mBEEF run on NiTi [Pnma], (010) surface, 6.1 Å film finished: density of states within about 0.2 eV of the Fermi level = 1.251 states/eV per atom
r²SCAN run on Sc2SiS [R-3m] finished: density of states within about 0.2 eV of the Fermi level = 0.263 states/eV per atom, mean Fermi velocity = 4.877 10⁵ m/s
HSE06 run on Mo3Ta5 [C2/m, monoclinic], (010) surface plane, 8.0 Å film finished: density of states within about 0.2 eV of the Fermi level = 0.637 states/eV per atom
HSE06 run on Mg2ScY3, thin film exposing the (101) face, about 14 Å thick ({301} on the underlying tetragonal axes), with Li for the outermost Mg finished: density of states within about 0.2 eV of the Fermi level = 0.869 states/eV per atom